DFT results

| Crystal | Space group | System | observed | Method | Remark | Result |
|---|---|---|---|---|---|---|
| Al1 In1 N2 | P4/mmm | - | - | PET-MAD-S 1.6+D3(BJ) (machine-learned potential) | - | ΔHf -0.50 eV/atom |
| Al7 As4 Sb3 | R3m | (0001)-plane biaxial strain: -0.5% | - | LDA | - | hole eff. mass (directional harmonic avg.) 0.290 m_e; E(ε) − E(0) 0.554 meV atom⁻¹; mean in-plane stress σ∥ (positive = tensile) -0.722 GPa |
| Pd1 Sb4 | Ccce | - | - | PET-OMat-S (machine-learned potential) | without LO-TO splitting | highest phonon wavenumber at q = 0 (without LO–TO splitting) 117 cm⁻¹ |
| spinel Lu₂CdS₄ | - | biaxially strained by +1.6% in the (001) plane, cell otherwise fixed | - | r2SCAN | - | ⟨dNN⟩ 2.622 angstrom; shortest Lu nearest-neighbour distance 2.698 angstrom; maximum first-shell Lu–neighbour separation r_max 2.709 angstrom |
| Ge1 Li2 O6 Te1 | R3 | (112̄0)-plane biaxial strain: -0.5% | - | PBE+D3(BJ) | - | electron band mass 0.53 m_e |
| Cu3 Ge1 O4 | Cm | - | - | r²SCAN+rVV10 | - | density of states within about 0.2 eV of the Fermi energy 0.478 states/eV per atom |
| Cd1 S3 Sn1 | - | nanosheet, in-plane εxx = εyy = +1.5% | - | r2SCAN | - | density of states within about 0.2 eV of the Fermi energy 0.316 states/eV per atom |
| lithium niobate-type ZnGeO₃ | - | (101̄0)-plane biaxial strain: -2% | - | PBE | - | lattice parameter c 13.01 angstrom; mass density 6.376 g/cm^3; ⟨dNN⟩ 1.905 angstrom; shortest O nearest-neighbour distance 1.874 angstrom; maximum first-shell O–neighbour separation r_max 2.004 angstrom; relative change in the (101̄0) interplanar spacing 1.523 % |
| LiTaO3 | R-3c | +4.5% biaxial strain in the (0001) plane, other dimensions held | - | PBEsol | doubtful | electron band mass 0.55 m_e |
| La2 O6 Pb1 Ti1 | R3̄ | - | - | PBE | - | ΔHf -2.79 eV/atom |
| Ga1 Zr2 | I4/mcm | - | - | MACE-MPA-0 (machine-learned potential) | without LO-TO splitting | highest phonon wavenumber at q = 0 (without LO–TO splitting) 161 cm⁻¹ |
| SrCa2CO | P3m1 | - | - | PBE | - | calculated band gap Eg 0.00 eV |
| Ga1 Na1 S1 Se1 | P3m1 | - | - | PBE+D3(BJ) | - | volume per atom 25.4 Å³/atom |
| N3 Nb1 Ti1 V1 | P6̄m2 | P6̄m2 chemical order, 14% hetero-pairs | - | MS2 | - | density of states within about 0.4 eV of the Fermi energy 0.452 states/eV per atom |
| Cu1 Lu1 S3 Sr1 | Cmcm | biaxially strained by +3% in the (001) plane, cell otherwise fixed | - | r2SCAN | - | E(ε) − E(0) 16.56 meV atom⁻¹; mean in-plane stress σ∥ (positive = tensile) 4.171 GPa |
| Fe3AsO7 | R3m | spins ferromagnetic | - | PBE+U | - | magnetic moment 1.36 Bohr magnetons per atom |
| In2Al3PAs4 | Cm | - | - | MACE-MPA-0 (machine-learned potential) | - | Debye temperature ΘD from the average sound velocity 298.6 K |
| N1 Nb1 | I4₁md | (001)-plane biaxial strain: -1.5% | - | PET-OMAD-S (machine-learned potential) | - | E(ε) − E(0) 10.28 meV atom⁻¹; mean in-plane stress σ∥ (positive = tensile) -10.90 GPa |
| Dy2 Fe4 Ge4 Lu1 | Immm | - | - | PBE | - | a-axis lattice constant 4.156 angstrom; unit cell dimension b 6.721 angstrom; lattice parameter c 13.43 angstrom |
| Mg1 O2 Zn1 | R3m | biaxially strained by +2.4% in the (0001) plane, cell otherwise fixed | - | r²SCAN+D3(BJ)-ATM | - | softest optical mode frequency at q = 0 (negative if unstable) 128.0 cm⁻¹; mean electronic dielectric constant ε∞ 3.529; directionally averaged long-wavelength refractive index 1.879; birefringence Δn (ne − no) -0.043 |
| K2ClBr | R-3m | +1.5% uniaxial strain along [11-20] | - | PBE | - | lattice parameter c 22.49 angstrom; mass density 2.307 g/cm^3; ⟨dNN⟩ 3.229 angstrom; shortest Br nearest-neighbour distance 3.309 angstrom; maximum first-shell Br–neighbour separation r_max 3.321 angstrom; avg. transverse strain εT -0.454 % |
| Fe9 Ga2 Ge1 | I4/mmm | - | - | WC | - | magnetic moment 1.50 Bohr magnetons per atom |
| ThCr2Si2-type LaPd₂As₂ | - | (001)-plane biaxial strain: -2% | - | PET-OMAD-S (machine-learned potential) | - | volume per atom 18.8 Å³/atom |
| Al3 Co2 Cu3 | P6̄m2 | at the lattice parameters of Ir₂Cu₃Al₃ | - | PBE | - | density of states within about 0.2 eV of the Fermi energy 0.743 states/eV per atom; electron spin polarization in an energy window around EF -17.34 %; largest local magnetic moment (spin contribution) 0.728 μ_B |
| Al1 Ge2 Sb1 Te5 | P3m1 | - | - | rVV10 | - | ΔHf -0.16 eV/atom |
| Mg1 Pb1 S1 Se1 | P3m1 | - | - | PET-OMAD-S (machine-learned potential) | - | ΔHf -0.76 eV/atom |
| 2H-GaAs | - | - | GaAs (F-43m): Poisson's ratio = 0.25, longitudinal speed of sound = 5150 m/s, transverse speed of sound = 3.35 km/s (300 K); GaAs (phase not stated): Knoop hardness = 750 kgf/mm², or 7.35 GPa (single crystal, 25 g indentation load) | PBEsol | - | single-crystal elastic constant C33 153.1 GPa; single-crystal elastic constant C44 34.31 GPa; Poisson's ratio (Voigt–Reuss–Hill average) 0.247; hardness (Vickers, empirical estimate) 6.389 GPa; longitudinal sound speed in the polycrystalline material 4.880 km/s; transverse wave speed cT in a polycrystalline solid 2.829 km/s |
| Al1 As5 B1 In4 P1 | Cm | - | - | PET-MAD-S 1.6 (machine-learned potential) | without LO-TO splitting | highest phonon wavenumber at q = 0 (without LO–TO splitting) 567 cm⁻¹ |
| B6 La1 | Pm3̄m | - | - | revPBE | - | calculated band gap Eg 0.00 eV |
| pyrite-type RuS2 | Pa-3 | - | smallest direct gap = 1.85 eV | PBEsol | - | calculated lowest direct band-gap energy E_dir 0.747 eV |
| Hg1 Mg1 S2 | R3m | biaxially strained by +3% in the (0001) plane, cell otherwise fixed | - | PET-MAD-S 1.6 (machine-learned potential) | without LO-TO splitting | highest phonon wavenumber at q = 0 (without LO–TO splitting) 309 cm⁻¹ |
| Fe1 Ge2 Ni1 O6 | R3̄ | - | - | MACE-MPA-0 (machine-learned potential) | not the ground state | bulk modulus B0 115 GPa |